1. oxygen vacancy with 2 incorporated hydrogen atoms near the interface of amorphous ZrO2 on amorphous Al2O3, 0.1 Å from interface 1 on the amorphous Al2O3 side: HSE06 (remark: one site in one model; the passivant doesn't stay bonded at the defect; the defect moves or rebonds away from this site; its depth differs with its charge; this method missed its lab check) transition level above valence band of amorphous ZrO2 (+4/0) 3.47 eV
2. oxygen vacancy near the a-ZrO2/a-SiO2 interface, 1.3 Å deep in the a-ZrO2 layer measured from interface 2, bonded to 3 Zr: TASK (remark: one site in one model; one charge is only metastable; the glass itself may hold the carrier; the defect moves or rebonds away from this site; a nearby site is lower; a lower state of another sort isn't counted; a lower structure may be missing; the same calculation in HSE06 missed its lab check) transition level above valence band of amorphous ZrO2 (+2/+1) 4.88 eV